Task: estimate the PBE0 result for triclinic C18H10F3NO6S4 in P-1 (2 GPa).
Answer: calculated band gap 2.40 eV

Task: estimate the TASK result for Be2CuScTe4 in I-42m (on the lattice of Be2CuGaTe4).
Answer: hole effective mass m_h* harmonically averaged over directions 0.844 m_0

Q: What does GGA-PBEsol give for cubic PbSrCrSnO6 in F-43m (constrained to the BaSrCrSnO6 lattice)?
A: The net magnetization is 0.20 Bohr magnetons per atom.

Q: What does r²SCAN give for W2MoCo2Si4 in P3m1?
A: The E_form is 0.02 eV/atom.

Q: What does r2SCAN+D3(BJ) give for monoclinic ZrSn3Se8 in Cm?
A: The mean density of states in a window of roughly ±0.4 eV centred on E_F is 0.257 states/eV per atom.

Task: estimate the vdW-DF-cx result for tetragonal NbAu2Co in P4/mmm (constrained to the NbIr2Co lattice).
Answer: net magnetization 0.00 Bohr magnetons per atom

Task: estimate the r²SCAN result for trigonal RbTlHg2Sb2 in P-3m1.
Answer: volume per atom 34.8 Å³/atom

Task: estimate the GGA-PBEsol result for tetragonal Hf2ZrSnO8 in I-42m (remark: doubtful: the cell is unstable against strain in DFT).
Answer: single-crystal elastic constant C11 444.8 GPa, single-crystal elastic constant C12 143.1 GPa, single-crystal elastic constant C13 88.13 GPa, single-crystal elastic constant C33 317.6 GPa and single-crystal elastic constant C44 28.67 GPa

Task: estimate the rev-vdW-DF2 result for monoclinic TiMo2S6 in Cm (biaxially strained by -2% in the (100) plane).
Answer: volume per atom 17.5 Å³/atom

Q: What does GGA-PBEsol give for hexagonal Cr3Fe in P63/mmc?
A: The mean density of states in a window of roughly ±0.2 eV centred on E_F is 1.910 states/eV per atom.

Q: What does WC give for orthorhombic Au2Ag6As in Immm?
A: The calculated band gap is 0.00 eV.

Q: What does r²SCAN give for rhombohedral Sc2CrCo3 in R-3m?
A: The calculated band gap is 0.00 eV.

Task: estimate the r²SCAN result for Y2Mo2O7 pyrochlore (10 GPa).
Answer: mean density of states in a window of roughly ±0.4 eV centred on E_F 0.215 states/eV per atom, near-E_F spin polarization 99.85 % and highest spin moment of any atom 1.748 Bohr magnetons

Task: estimate the TM result for orthorhombic Sn (tin) in Cmcm.
Answer: mean density of states in a window of roughly ±0.4 eV centred on E_F 0.497 states/eV per atom

Task: estimate the LDA result for trigonal CdSnS in P3m1 (+2.4% biaxial strain parallel to (0001), zero out-of-plane strain).
Answer: calculated band gap 0.00 eV

Task: estimate the r²SCAN result for orthorhombic CsScFe2F10 in Pmma.
Answer: highest spin moment of any atom 4.270 Bohr magnetons